Simulation summary

Formula; Space group; Case; Theory; Remark; Quadrupole coupling eQVzz/h of ⁵⁵Mn [MHz]
wurtzite GaN; P6_3mc, #186; Mn_{Ga}–Sc_{Ga} complex, charge -1, spin 5/2, about Cs symmetry, nucleus: Mn with 4 N at 2.06 to 2.08 Å, part of the defect and with the most spin; PBEsol on HSE06 geometries; not checked against measurements; -2.11
zircon-type HfSiO4; -; Mn_{Hf}, charge 0, spin 3/2, about C2v symmetry, nucleus: Mn with 6 O at 1.91 to 2.11 Å, part of the defect and with the most spin; r2SCAN on HSE06 geometries; not checked against measurements; -35.3
rutile SnO2; -; Mn_{Sn}, charge 0, spin 3/2, about D2h symmetry, nucleus: Mn with 6 O at 1.94 to 1.96 Å, part of the defect and with the most spin; PBEsol on HSE06 geometries; not checked against measurements; -3.45